DFT results

Within HSE06 on r2SCAN geometries, a Zn atom (bonded to 4 O at 1.91 to 1.98 Å) in a-InGaZnO4 obtained at a quenching rate of 3 K ps⁻¹ (quenched, defect-free, sample ID 3) (remark: such values missed their lab check; a learned potential made the glass) is found to have a ⁶⁷Zn C_Q of -17.9 MHz.